Computed values

Task: estimate the r²SCAN result for Ga3PtMg (I4mm, #107).
Answer: length of lattice vector a 3.823 Å, cell length c 12.08 Å, mass per unit volume 8.064 g/cc, mean distance to the closest neighbouring atom 2.589 Å and minimum atomic pair distance r_min 2.460 Å

Task: estimate the r²SCAN result for a Te atom occupying a Ta lattice site in Ta2ZnO6 (P42/mnm, #136) (substituted fraction x = 1/8).
Answer: length of lattice vector a 4.743 Å, cell length c 9.269 Å, average of the 6 shortest interatomic distances from the doping site 2.034 Å and relative change in mean atomic volume 0.511 %

Task: estimate the GGA-PBEsol result for Ti2FeIr (P4/mmm).
Answer: length of lattice vector a 2.982 Å and cell length c 6.109 Å

Q: What does r²SCAN give for a Bi atom occupying a Se lattice site (3-fold site) in ZrCuKSe3 (Cmcm, #63) (substituted fraction x = 1/18)?
A: The length of lattice vector a is 3.887 Å, the unit cell dimension b is 14.88 Å, the cell length c is 10.25 Å, the average of the 3 shortest interatomic distances from the doping site is 2.859 Å and the relative change in mean atomic volume is 1.412 %.